Calculated properties

1. CoCuSn4 (space group P4/mmm), (101) surface, 7.2 Å film: HSE12s density of states within about 0.2 eV of the Fermi level 0.325 states/eV per atom
2. monoclinic MgCu₅ (space group C2/m): HSEsol density of states within about 0.2 eV of the Fermi level 0.245 states/eV per atom
3. hexagonal indium metal (space group P6₃/m), (0001) surface, 9.8 Å thick film: HSE density of states within about 0.2 eV of the Fermi level 0.504 states/eV per atom
4. monoclinic AuAg₅Zn₆ (space group C2/m), (100) surface, 13.5 Å thick film: SG4 density of states within about 0.2 eV of the Fermi level 0.300 states/eV per atom
5. trigonal BaRuPtO₆ (space group P312): HSE density of states within about 0.2 eV of the Fermi level 0.278 states/eV per atom, spin polarisation near the Fermi level 99.99 %, largest spin moment on one atom 1.502 μB
6. tetragonal LaAg₂Al₂ (space group I4/mmm), (100) surface, 6.7 Å thick film: HSE density of states within about 0.2 eV of the Fermi level 0.561 states/eV per atom
7. Mg4La5Al (space group P4/mmm), (110) surface, 8.2 Å film: GGA-PBEsol density of states within about 0.2 eV of the Fermi level 1.001 states/eV per atom
8. tetragonal MnFe₃ (space group P4/mmm): MS-B86bl density of states within about 0.2 eV of the Fermi level 0.657 states/eV per atom, mean Fermi velocity 3.305 10⁵ m/s, spin polarisation near the Fermi level 25.94 %, largest spin moment on one atom 2.374 μB
9. tetragonal CaAu₂In₂ (space group I4/mmm), (100) surface, 8.6 Å thick film: GGA-PBEsol density of states within about 0.2 eV of the Fermi level 0.611 states/eV per atom
10. tetragonal HfNi₂Si₂ (space group P4/nmm), (100) surface, 7.4 Å thick film: GGA-PBEsol density of states within about 0.2 eV of the Fermi level 0.608 states/eV per atom
11. Hf2Ni4ZnGa (space group P-3m1), (10-10) surface, 10.5 Å film: GGA-PBEsol density of states within about 0.2 eV of the Fermi level 0.577 states/eV per atom
12. orthorhombic Hf₂Au₈Zn (space group Immm), (001) surface, 19.0 Å thick film: mBEEF density of states within about 0.2 eV of the Fermi level 0.364 states/eV per atom
13. rhombohedral Ba₂MgAu₆Si (space group R3̄m), (112̄0) surface, 6.7 Å thick film: GGA-PBEsol (remark: doubtful) density of states within about 0.2 eV of the Fermi level 0.287 states/eV per atom
14. tetragonal TaIr₈ (space group I4/mmm): MS-PBEl density of states within about 0.2 eV of the Fermi level 0.895 states/eV per atom
15. hexagonal Sc₆RuP₂ (space group P6̄2m), (101̄0) surface, 18.5 Å thick film: GGA-PBEsol density of states within about 0.2 eV of the Fermi level 1.052 states/eV per atom
16. La5Ag4Sn (space group P4/mmm): HISS density of states within about 0.2 eV of the Fermi level 0.722 states/eV per atom
17. rhombohedral tin sesquiselenide (space group R3̄m), 2D sheet, layer count 3: r²SCAN density of states within about 0.2 eV of the Fermi level 0.352 states/eV per atom
18. tetragonal CaCu₄Zn₄ (space group I4/m), (101) surface, 7.6 Å thick film: HSE (remark: doubtful) density of states within about 0.2 eV of the Fermi level 0.341 states/eV per atom
19. CaNiIn2 (space group Cmcm), (001) surface, 11.3 Å film: r2SCAN+rVV10 density of states within about 0.2 eV of the Fermi level 0.626 states/eV per atom
20. Ni7Al (space group I4/mmm): PBEsol+SOC density of states within about 0.2 eV of the Fermi level 1.304 states/eV per atom, largest spin moment on one atom 0.479 μB, largest orbital moment on one atom, in size 0.039 μB
21. Ti4FeNi (space group P4/mmm): GGA-PBEsol density of states within about 0.2 eV of the Fermi level 0.885 states/eV per atom, shear modulus (Hill average) 71.25 GPa, Young's modulus (Hill average) 186.1 GPa, elastic constant C11 282.7 GPa, elastic constant C12 94.89 GPa, elastic constant C13 117.6 GPa
22. cubic ZrCu₂Zn (space group Fm3̄m), (110) surface, 6.5 Å thick film: r2SCAN+D3(BJ) density of states within about 0.2 eV of the Fermi level 0.629 states/eV per atom
23. rhombohedral LaPt₄CuGa₂ (space group R3̄m), (112̄0) surface, 10.6 Å thick film: GGA-PBEsol density of states within about 0.2 eV of the Fermi level 0.436 states/eV per atom
24. WMoGe2Si2 (space group P4/mmm), (110) surface, 9.2 Å film: GGA-PBEsol density of states within about 0.2 eV of the Fermi level 0.556 states/eV per atom
25. LuCd, (110) film, about 13 Å thick: r²SCAN density of states within about 0.2 eV of the Fermi level 0.755 states/eV per atom
26. NbIr, (101)-oriented film, around 9 Å in thickness: LDA density of states within about 0.2 eV of the Fermi level 0.882 states/eV per atom
27. tetragonal Co₂Ni (space group I4/mmm), (100) surface, 6.1 Å thick film: GGA-PBEsol density of states within about 0.2 eV of the Fermi level 1.094 states/eV per atom, spin polarisation near the Fermi level -70.09 %, largest spin moment on one atom 1.855 μB
28. monoclinic Sc₆ZnSe₅ (space group C2/m), (010) surface, 11.4 Å thick film: GGA-PBEsol density of states within about 0.2 eV of the Fermi level 0.527 states/eV per atom
29. cubic HfPdAgAl (space group F4̄3m): MS-PBEl density of states within about 0.2 eV of the Fermi level 0.392 states/eV per atom, mean Fermi velocity 5.386 10⁵ m/s
30. hexagonal NbAuAl (space group P6₃/mmc): HSE density of states within about 0.2 eV of the Fermi level 0.398 states/eV per atom
31. orthorhombic Sc₃Se₂S (space group Immm), (001) surface, 22.8 Å thick film: r²SCAN density of states within about 0.2 eV of the Fermi level 0.493 states/eV per atom
32. tetragonal CoNi₄Cu (space group P4/mmm): r²SCAN density of states within about 0.2 eV of the Fermi level 1.099 states/eV per atom, spin polarisation near the Fermi level -74.56 %, shear modulus (Hill average) 89.34 GPa, Young's modulus (Hill average) 234.7 GPa, elastic constant C11 383.4 GPa, elastic constant C12 88.54 GPa